Computed values

DFT (LDA) gives Na2CuInP2 [P-4m2] (remark: doubtful: it includes the strain energy of another functional's geometry) a formation energy of -0.3 eV/atom. DFT-PBEsol gives LaYH6O6 [P-6] (remark: doubtful: the cell and its end members may not have kept one structure) an energy of mixing from YH3O3 and LaH3O3 in the P63/m structure of 10.54 meV/atom. PW91 gives the InGaAlSb3 (11-20) surface [P3m1, #156] (8.9 Å film) an ionization potential of 4.7 eV. DFT-PBE gives the half-Heusler ZrCoBi (110) surface (8.8 Å film) a calculated smallest direct gap of 0.258 eV. DFT (LDA) predicts that the (010) surface of Ge2STe [Cm] (10.0 Å film) has an ionization potential of 4.9 eV. DFT (r2SCAN) gives a neutral Al vacancy in NiAl [R-3m] (32-atom cell, Ni-rich) a formation energy of 1.3 eV. DFT-PBEsol gives Ag substituting for In in CsCl-type PdIn (1 in 16) a substitution energy of 0.3 eV. PET-OMAD-S (machine-learned potential) predicts that Ca2Si2As3Br3 [Cm, #8] has a lowest optical phonon at the zone centre (negative if imaginary) of -35.12 cm⁻¹. MACE-MPA-0 (machine-learned potential) gives a neutral Zr-on-Hf antisite (site 1 of 3) in Hf5ZrN6 [C2/m, #12] (36-atom cell, from the pure elements) a formation energy of 0.1 eV. MACE-MPA-0 (machine-learned potential) gives a neutral interstitial Cu atom in La2Y2Lu2O9 [P3m1, #156] (45-atom cell, from the pure elements) a formation energy of 2.7 eV. DFT-PBE gives Rh3Co7Ru2 [P321, #150] a magnetic moment of 0.8 μB/atom. rev-vdW-DF2 predicts that Zn substituting for Al in In2AlGaTe4 [P3m1, #156] (1 in 4) (remark: doubtful: the moment doesn't fit the electron count, so bands are partly filled on this k-mesh) has a net spin moment of the cell of 0.538 μB and a largest spin moment on one atom of 0.028 μB.